Simulation summary

Formula  Space group  Case  Method  Remark  Fermi-contact hyperfine coupling a for silicon-29 [MHz]  Anisotropic ²⁹Si hyperfine constant b (A∥ = a + 2b) [MHz]
diamond cubic Si  Fd-3m  vacancy of Si next to interstitial Li, charge +1, spin 1, about Cs symmetry, nucleus: Si with 4 Si at 2.35 to 2.36 Å, 3.66 Å from the atom with the most spin, mean of 2 alike  DD-PBE0 on HSE06 geometries  the isotropic part lacks core polarization  -7.65  -2.34